Calculations on ordered La$_{4}$AsTe$_{2}$Se$_{0.5}$S$_{0.5}$ [#12] with r2SCAN meta-GGA yield a mean As-site bond distance (CN = 6) of 3.024 angstrom.
With r2SCAN meta-GGA, we obtain for PbMn2N3 [Cmcm] a density of states N(E) averaged over approximately E$_{F}$ ± 0.4 eV of 0.551 states/eV per atom.
With GGA-PBEsol, we obtain for ordered AlAs$_{0.75}$Sb$_{0.25}$ [#115] a mean atomic volume of 24 Å³ per atom.
Calculations on Co$_{3}$Ni [#139] with PET-OMat-S (machine-learned potential) yield a bulk modulus K of 175 GPa.
With SOGGA, we obtain for Cd4SSe3 [Cmmm] a ΔH$_{f}$ of -0.5 eV per atom.
Calculations on CdGa4Sb4S [R3m] (+2.4% uniaxial strain along [11-20]) with HSE06 hybrid DFT yield a theoretical smallest direct gap of 0.627 eV, a strain energy of 4.047 meV/atom and a σ (uniaxial, tension positive) of 1.989 GPa.
Calculations on CsAgC$_{2}$ [#131] with HSE06 hybrid DFT yield a theoretical smallest direct gap of 3.584 eV.
With LMBJ, we obtain for CsSr$_{2}$BiO$_{5}$ [#71] (remark: doubtful) a hole effective mass m$_{h}$* harmonically averaged over directions of 4.015 mₑ.